Simulation summary

Task: estimate the PBEsol result for Y4Co2Sn5 [C2/m] (remark: without LO-TO splitting).
Answer: highest zone-center phonon frequency 256 cm-1

Q: What does HISS give for Ga2Al2As3Sb [P3m1] (remark: without LO-TO splitting)?
A: The highest zone-center phonon frequency is 379 cm-1.